With HSE06, we obtain for Cr on Ti's site in rutile TiO2 [P42/mnm] (charge -1, spin 3/2, about D2h symmetry, nucleus: Cr with 6 O at 1.98 to 2.00 Å, part of the defect and with the most spin) (remark: transition-metal guests' couplings missed their lab check; the orbital term is left out, and may be large) a weakest principal component of the chromium-53 hyperfine interaction of 28.8 MHz, an intermediate-magnitude principal value of the ⁵³Cr hyperfine tensor of 30.5 MHz, a largest-magnitude principal value of the ⁵³Cr hyperfine tensor of 32.4 MHz and a core spin-polarisation contribution to the ⁵³Cr Fermi contact term of 54.7 MHz.